* silicon, defect pair of substitutional Bi and substitutional Se, spin state with total moment 0 μB for defect charge +1 and 1 μB for defect charge 0: HSE06 + one-dimensional multiphonon theory (remark: it has rearranged away from the named sites; from an extrapolated curve; other routes probably dominate; such values missed their lab check badly, and real capture can be far faster) direct NMP electron capture cross section, 300 K, charge state +1 2.7e-14 cm², direct NMP electron capture cross section, 150 K, charge state +1 2.8e-14 cm², direct NMP electron capture cross section, 450 K, charge state +1 2.5e-14 cm², direct multiphonon electron capture coefficient at room temperature for the defect in charge state +1 5.6e-07 cm³/s, Eσ for electron capture near 300 K, initial charge state q = +1 0.00 eV
* reaction of adsorbed MoCl4 with adsorbed Si to form adsorbed MoCl3 and adsorbed SiCl on the Si-terminated (110) facet of Mo5Si3: r2SCAN+rVV10//rev-vdW-DF2 (remark: this method puts whole depositions too far uphill; a bond is so stretched that an adsorbate may be little more than its pieces) reaction energy E_rxn, non-interacting separate adsorbates -1.28 eV